Computed values

formula; case; method; remark; result
(-111) facet of monoclinic HfO2 bearing 2.3 terminal and 2.3 bridging hydroxyl (OH) groups per square nanometer; reaction O-H* + Ru(tmm)(CO)3 → O-Ru(CO)3(tmm·H)* (Ru(tmm)(CO)3 = tricarbonyl(trimethylenemethane)ruthenium), supercell area of 1.31 nm²; optB88-vdW//r2SCAN+rVV10; "r2SCAN+rVV10 missed its lab check on barriers; a lower path may exist; the adsorbed and transition states count from slightly different forms of the surface; the reference surface relaxed to a lower form; the surface rearranged as it relaxed"; activation barrier from the adsorbed state 1.22 eV
a-SiO2 (4.1 OH/nm²); "reaction O-[C10H23Si]* + HfCp(NMe2)3 → O-Hf(C5H5)(NMe2)2* + [C10H23Si]NMe2 (HfCp(NMe2)3 = (cyclopentadienyl)tris(dimethylamido)hafnium) at a full inhibitor layer of (dimethylamino)dimethyl(octyl)silane (bound by SiMe2(nOct)(NMe2) + H* → SiC10H23* + C2H7N; 2.8 per nm²), supercell area 1.45 nm², p_gas = 10 Pa"; transition-state theory on r2SCAN+rVV10; "not checked against measurements; a higher saddle may lie on the way; an unconfirmed saddle; one patch of a glass that a learned potential made; the slab has a lower form; with estimated vibrations"; "Ea(from adsorbed state, 250 °C) in the Arrhenius rate law 3.64 eV; log10 of the attempt frequency for reaction from the adsorbed state in s⁻¹ at 250 °C 10.2; log k (base 10, k in s⁻¹) for the surface reaction from the adsorbed state at 250 °C -24.8; log10 γ (γ = reaction probability per collision) at 250 °C -34.7"
bare Ru(0001); "reaction [C2H5O]* + Ru(EtCp)(dmpd) → dmpd* + [C2H5O]Ru(EtCp) (Ru(EtCp)(dmpd) = (2,4-dimethylpentadienyl)(ethylcyclopentadienyl)ruthenium) at a full inhibitor layer of ethanol (bound by EtOH → C2H5O* + ½ H2; 5.7 per nm²), 1.57 nm² cell, gas at 10 Pa"; transition-state theory on optB88-vdW//r2SCAN+rVV10; "not checked against measurements; a higher saddle may lie on the way; an inhibitor lifts off the surface, over an unknown barrier; from a constrained structure, not a true saddle; the separated products may be too high; with estimated vibrations"; "log10 of the site-normalized net reaction rate in s⁻¹ at 150 °C, with competing channels neglected -32.6; log10 of the site-normalized net reaction rate in s⁻¹ at 250 °C, with competing channels neglected -25.9; log10 of the site-normalized net reaction rate in s⁻¹ at 350 °C, with competing channels neglected -21.4"
clean TiN(100); "reaction [C6H6N]* + RuCpEt(CO)2 → [C6H6N]Ru(C5H5)Et(CO)* + CO (RuCpEt(CO)2 = dicarbonyl(cyclopentadienyl)(ethyl)ruthenium) at a full inhibitor layer of aniline (bound by aniline → C6H6N* + ½ H2; 4.5 per nm²), less one molecule per cell,, supercell area of 1.78 nm²"; rev-vdW-DF2//r2SCAN+rVV10; "not checked against measurements; from a constrained structure, not a true saddle"; "apparent barrier (transition state vs. separated reactants) 2.73 eV; activation barrier from the adsorbed state 3.30 eV"